DFT results

Y2O2Te [P63/mmc] | r²SCAN | mean Bader basin volume (Y): 13.7 Å³ | mean Bader basin volume (O): 15.4 Å³ | mean Bader basin volume (Te): 36.8 Å³
KPb2(CO3)2F [P63/mmc] | r²SCAN+rVV10 | mean Bader basin volume (K): 17.5 Å³ | mean Bader basin volume (Pb): 20.2 Å³ | mean Bader basin volume (C): 3.3 Å³ | mean Bader basin volume (O): 14.1 Å³ | mean Bader basin volume (F): 16.3 Å³